Computed values

Ti2Ba3O6 [I4/mmm, no. 139], neutral barium monovacancy (9-fold site), 44-atom simulation cell, with respect to the elemental phases
functional: r2SCAN
E_form: 1.83 eV

MoV4Zr [F-43m, no. 216], niobium-on-vanadium substitution, site fraction 1/16
functional: HSE06
substitutional energy: 0.19 eV